Calculated properties

H_i defect in amorphous Ga-Sn-Zn oxide, cation ratio Ga:Sn:Zn = 1:2:4, mean of the values at the individual sites / HSE06 (relaxed in HSE06) (remark: a learned potential made the glass; not checked against measurements; leaves out levels buried in the valence band, so may be too shallow) / occupied Kohn–Sham defect level relative to the CBM, q = -1, hydroxyl beside two trapped electrons: -1.27 eV